Calculated properties

Task: estimate the HSE06 result for an Y-on-Zr substitution in baddeleyite (ZrO2) (atoms exchanged with reservoirs of the pure elements) (remark: a hybrid suits this metal reservoir poorly; not checked against measurements).
Answer: E_form at the VBM (q = +1) 1.65 eV

Task: estimate the PBEsol on rescaled r²SCAN geometries result for the V_W–N complex in WSi2 in I4/mmm, tetragonal (nearest neighbors of N: 4 Si) (remark: not checked against measurements).
Answer: binding energy Eb between the vacancy and the N interstitial (zero-point vibrations omitted, positive if binding is favourable) 2.27 eV and Eb(N–vacancy) for interstitial N (positive = bound, incl. r²SCAN ZPE) 2.29 eV

Q: What does r²SCAN on r²SCAN+rVV10 geometries give for an F atom (bonded to W; F-W 1.82 Å) of intact adsorbed WF6 on fluorinated monoclinic HfO2(-111), with 18.3 F per nm² (coverage 0.76 per nm²) (remark: the surface is metastable, as it has a lower form; a bond of the surface opens; less sure, as electrons probably drifted into a level that the hole pulls down)?
A: The net Bader charge of the core-ionized fluorine atom, core-hole charge included is 0.08 e and the change in adsorbate Bader electron population from the ground state to the core-hole state (overestimates electron transfer) is 0.08.

Q: What does r2SCAN give for a Pd-on-Ga substitution in CuAu-type In0.5Ga0.5As (In and Ga in alternate (001) planes (the real alloy is mostly random), charge +1, atom: In with 4 As at 2.63 to 2.67 Å, 4.0 Å from the defect)?
A: The In Bader charge q (ground state) is 0.69 e and the change in In Bader charge relative to the perfect crystal is -0.02 e.

Task: estimate the rev-vdW-DF2 result for the band of the rock of CH3 bonded to Si (mixed with the bend of OH bonded to Al; the higher in wavenumber of 2 such; 4 modes per cell) at the reacting site after the step O-H* + SiMe3(NMe2) → O-SiMe3* + HNMe2 on AlN(10-10), with one OH on each top Al and one H on each top N (0.9 nm² cell) (remark: not checked against measurements; the product may have lower forms).
Answer: IR intensity per cell from the dynamic dipole normal to the surface 37 km/mol

Q: What does r2SCAN give for Sn on Ga's site near the interface of amorphous HfO2 on amorphous InGaZnO4 (1.2 Å into the amorphous InGaZnO4 from interface 1) (remark: one site in one model; shallow levels aren't counted; includes a wider rearrangement of the stack)?
A: The stable charge q between the valence and conduction band edges of a-InGaZnO4 is 1 e.

Q: What does r²SCAN+rVV10 give for the reaction C2H5* + H* → C2H6(g) (recombinative desorption) at two bonded surface atoms (In-C2H5 and As-H) on otherwise bare InAs(110) (slab model with a 1.57 nm² lateral cell) (remark: not checked against measurements)?
A: The net reaction energy to the desorbed, separated products is -0.44 eV, the reaction energy to the adsorbed products, before desorption is -0.73 eV and the energy of desorption of the gaseous product is 0.29 eV.

Task: estimate the r²SCAN with semicore states result for a Ga atom (bonded to 4 O at 1.80 to 1.90 Å) (the higher in coupling of 2 such) in amorphous GaZnO_x (Ga/Zn = 2/1) (pristine structure from quench run 6) (remark: such values missed their lab check; a learned potential made the glass).
Answer: ⁷¹Ga quadrupole coupling C_Q (eQV_zz/h) 26.3 MHz

Q: What does r²SCAN-D4//ωB97X-D3(BJ) give for the gas-phase dissociation La(NHMe)3 → La(NHMe)2 + NHMe (remark: not checked against measurements)?
A: The bond dissociation energy D_0 is 3.46 eV.

Task: estimate the r2SCAN result for Rh-segregated Mo(001)/TiN(001) coincidence interface (area per solute 0.79 nm², supercell with 8:9 surface cells, rotation angle 45°, in-plane strains in TiN of -0.7% and -0.7%) (remark: not checked against measurements; an idealized interface, with no sites tried inside the TiN).
Answer: free-surface segregation energy of a solute from a substitutional site in bulk Mo to the Mo fracture surface (negative if bound) -1.59 eV

Task: estimate the r2SCAN result for an O atom (bonded to 2 In and 1 Ga; 3.30 Å from the defect) (the higher in coupling of 2 such) at an O vacancy (charge 0; the missing O was bonded to 2 In and 1 Ga; nearest metals In at 1.5 Å, Ga at 1.7 Å, Zn at 2.5 Å, In at 2.7 Å and Ga at 3.0 Å) in low-density a-InGaZnO4 (ρ = 4.75 g/cm³) (remark: such values missed their lab check; a learned potential made the glass; includes a lasting rearrangement of the glass).
Answer: nuclear quadrupole coupling constant C_Q of ¹⁷O 4.94 MHz and ηQ 0.46

Q: What does HSE06 on r²SCAN geometries give for an O atom (bonded to 2 Ga and 1 Zn; 3.77 Å from the defect) at an O vacancy holding two H (charge +2; as one H on metal and a hydroxyl; the missing O was bonded to 2 Ga and 1 Zn; nearest metals Ga at 1.5 Å, Zn at 2.4 Å, Ga at 2.5 Å, Zn at 3.1 Å and Zn at 3.3 Å) in amorphous GaZnO_x (Ga/Zn = 1/1) (remark: such values missed their lab check; a learned potential made the glass)?
A: The nuclear quadrupole coupling constant C_Q of ¹⁷O is 5.06 MHz.

Q: What does RPBE on r²SCAN geometries give for a Bi-on-Si substitution in Ti5Si3 in P6_3/mcm, hexagonal (chemical-potential range limited by precipitation of the pure elements or by vacancies forming spontaneously, without other compounds as competing phases) (remark: not checked against measurements)?
A: The defect formation energy of dissolved Bi, Ti-rich chemical potentials, bulk Bi reference is 0.36 eV and the defect formation energy of dissolved Bi, Si-rich chemical potentials, bulk Bi reference is 2.36 eV.

Q: What does HSE06+D3(BJ) give for an O vacancy with 2 N in place of 2 O beside it near the interface of amorphous Al2O3 on monolayer MoS2 (1.5 Å into the a-Al2O3 from interface 1) (remark: one site in one model; a metastable level; includes a wider rearrangement of the stack; its depth differs with its charge; this method missed its lab check)?
A: The (+3/+2) charge transition level above the VBM of monolayer MoS2 is 0.88 eV.

Q: What does rev-vdW-DF2 give for the reaction Al(C2H5)(Cp)* → Al(Cp)* + C2H5* on Al/Cu-terminated η2-CuAl(001) (axes b < c < a) (remark: this method puts whole depositions too far uphill)?
A: The reaction energy for separately adsorbed reactants and products is -0.10 eV.

Task: estimate the PBEsol with a finer k-mesh on r²SCAN+rVV10 geometries result for a shorted FeCAP made of (001)-oriented Pca21 Hf0.5Zr0.5O2 and W(110) electrodes (8 cation planes thick, ordered alloy, bcc W strained to fit the film, single domain, polarization counted from cubic fluorite, with Si in place of all the outermost cations at its top interface, at the bottom electrode) (remark: the same calculation in r2SCAN+rVV10 missed its lab check; an interface reacted; includes any change in the interface's bonding).
Answer: change in electron Schottky barrier height on polarization reversal (P away from minus toward the electrode) -0.51 eV